Computed values

- C<sub>6</sub>H<sub>14</sub>O<sub>9</sub> [C2/c]: r2SCAN+rVV10 electron mass (at 30° from [101]) 3.9 m_e, electron mass (at 4° from [10−1]) 7.4 m_e, electron mass (along b) 9.3 m_e
- Li4PbO4 [Cmcm]: r2SCAN meta-GGA electron mass (along a) 0.50 m_e, electron mass (along c) 0.50 m_e, electron mass (along b) 0.63 m_e